Computed values

When ScAu2Sn (space group Fm-3m) is calculated with r2SCAN, the perceptual lightness L* is 83, the a* value is -1, the CIELAB yellow-blue coordinate b* is 10 and the CIELAB chroma is 10.
When Pd6Ag5As (space group Immm) is calculated with r2SCAN, the small-sphere absorption in water over the 400–700 nm range is 22 μm²/μm³ and the small-sphere absorption in water over the 700–1350 nm range is 5.0 μm²/μm³.